Calculated properties

We ran GGA-PBEsol on MgTiSiO5 (Cc) and found that its static permittivity is 51.9.